compound & system & functional & remark & thermochemical threshold energy at 0 K [eV] \\
\hline
gas-phase EI fragmentation of Ru(allyl) giving Ru⁺ + allyl• + 2e⁻ & - & B2GP-PLYP-D3(BJ)//ωB97X-D3(BJ) & not checked against measurements; an atom's spin-orbit lowering may be too small & 10.03 \\
NH$_{2}$⁺ + SnCl + 2e⁻ fragmentation channel of gas-phase SnCl(NH$_{2}$) under electron impact & - & r²SCAN-D4//ωB97X-D3(BJ) & not checked against measurements & 14.23 \\
gas-phase DI channel e⁻ + ZrOF$_{2}$ → 2e⁻ + ZrOF⁺ + F & - & CCSD(T)//ωB97X-D3(BJ) & not checked against measurements & 13.68 \\
gas-phase dissociative ionization e⁻ + InMe3(C2H4) → InMe3⁺ + C2H4 + 2 e⁻ & - & PBE0-D3(BJ)//ωB97X-D3(BJ) & not checked against measurements & 8.17 \\
dissociative electron ionisation of an isolated POF$_{2}$ molecule giving neutral POF, F⁺ and 2 outgoing electrons & - & PBE0-D3(BJ)//ωB97X-D3(BJ) & not checked against measurements & 20.75 \\
gas-phase ion-pair formation e⁻ + Al(EtCp)Me2 → Al(EtCp)Me⁺ + CH3⁻ + e⁻ & - & PBE0-D3(BJ)//ωB97X-D3(BJ) & not checked against measurements & 8.14 \\
gas-phase DI channel e⁻ + InClI$_{2}$ → 2e⁻ + InClI⁺ + I & - & PBE0-D3(BJ)//ωB97X-D3(BJ) & not checked against measurements & 10.31 \\
reaction C$_{2}$F$_{5}$(g) + e⁻ → CF$_{3}$(g) + CF$_{2}$⁻(g) & parent molecule: pentafluoroethyl radical & PBE0-D3(BJ)//ωB97X-D3(BJ) & not checked against measurements & 2.26 \\